r²SCAN ΔSCF predicts that a defect pair of O substituting for As and a H interstitial in zinc-blende aluminium arsenide (charge 0, atom: O with 3 Al at 1.87 to 1.96 Å, part of the defect) (remark: such values missed their lab check; one k-point can split like atoms by about 0.3 eV) has a core-level O 1s binding-energy shift (relative to O on As's site at charge +1) of -0.62 eV, an initial-state part of the O 1s shift (relative to O on As's site at charge +1) of -0.74 eV and a final-state (screening) part of the O 1s shift (relative to O on As's site at charge +1) of 0.12 eV. hybrid DFT (HSE06) predicts that Ru on C's site in Si2CN4 [Aea2] has a zero phonon line (electron capture at charge 0) of 2.95 eV, a relaxation energy (electron capture at charge 0) of 1.40 eV, a mean phonon energy (electron capture at charge 0) of 57 meV, a lower bound on the Huang Rhys factor (electron capture at charge 0) of 24.7, a classical barrier to nonradiative capture (electron capture at charge 0) of 0.43 eV and an emission peak if radiative (electron capture at charge 0) of 1.55 eV. optB88-vdW//rev-vdW-DF2 predicts that NO adsorbed on Ru(0001) precovered with 1.3 dmbd per nm² (1.59 nm² cell, dmbd: 2,3-dimethylbutadiene) (remark: the same calculation in rev-vdW-DF2 missed its lab check on clean surfaces; the clean surface's cell may differ in width) has a change in adsorption energy from the clean surface (positive if weaker) of -0.15 eV. PBEsol on HSE06 geometries gives a defect pair of Ga substituting for Al and a Cu interstitial in alpha-aluminum(III) oxide [R-3c, rhombohedral] (charge +2, spin 1/2, about C1 symmetry, nucleus: Cu with 6 O at 1.90 to 2.04 Å and 2 Al at 2.24 to 2.25 Å, part of the defect and with the most spin) a net spin on the atom (in its Voronoi cell) of 0.566 electrons.